Computed values

| crystal | symmetry | system | functional | result |
|---|---|---|---|---|
| ordered Si₀.₅Ge₀.₅ | P3m1, trigonal | In substitutional on Si (site 4 of 6), substituted fraction x = 1/18 | PBEsol | length of lattice vector a 3.922 Å; c 19.55 Å; mean distance between the dopant and its 4 nearest neighbours 2.560 Å; change in cell volume per atom 1.367 % |
| WSSe | P3̄m1, trigonal | neutral W vacancy defect, 24 atoms per supercell | PBE+D3(BJ) | mean radial displacement of the defect's first coordination shell (positive outward) -0.028 Å; greatest distance moved by any host atom 0.123 Å |
| ordered Hg₀.₅Zn₀.₅Te (112̄0) surface | P3m1, trigonal | film thickness 9.0 Å | HSE06 | theoretical minimum direct band gap 1.876 eV |
| ordered Ge₀.₈Si₀.₂ | C2/m, monoclinic | - | PBEsol | length of lattice vector a 13.20 Å; length of lattice vector b 3.991 Å; c 9.750 Å; crystal density 4.738 g/cc; average nearest-neighbor distance 2.418 Å; lattice angle β of the conventional cell 119.6 degrees |